Simulation summary

| formula | symmetry | system | functional | remark | result |
|---|---|---|---|---|---|
| La4Lu2O9 | P3m1, No. 156 | - | DFT (PBEsol) | - | elastic stiffness constant C33 148.6 GPa; elastic stiffness constant C44 67.53 GPa; VRH Poisson's ratio 0.384; longitudinal acoustic velocity (polycrystalline average) 4.736 km s⁻¹; transverse elastic wave velocity in the polycrystal 2.054 km s⁻¹; Debye temperature derived from elastic moduli 281.2 K |
| WTa2 | P-1, No. 2 | - | EAM (force field) | without LO-TO splitting | highest phonon wavenumber at q = 0 (without LO–TO splitting) 191 cm⁻¹ |
| LaNiO4 | P-1 | - | DFT (r2SCAN) | - | lowest Γ-point phonon frequency excluding acoustic modes (imaginary reported as negative) 82.67 cm⁻¹ |
| zircon-type hafnium silicate | - | -1% uniaxial strain along [110] | hybrid DFT (HSE06) | - | calculated Eg (direct) 7.653 eV |